Computed values

adsorbate-free Rh (111) facet, surface Rh atom (bonded to 9 Rh, and to C of the adsorbate; 0.1 Å above the adsorbate-free surface's top heavy atom; one of 2 alike) beside the adsorbed product of the step Ni(CO)4 → Ni(CO)3* + CO*, θ = 1.01 nm⁻² / PBEsol ΔSCF on r²SCAN+rVV10 geometries (remark: its lab check passed, but had no case like this; the product may have lower forms) / Rh 3d5/2 binding energy (referenced to the Fermi level, calibrated to one measured line): 306.90 eV / binding energy offset of the rhodium 3d5/2 photoemission peak from the substrate's own peak: -0.32 eV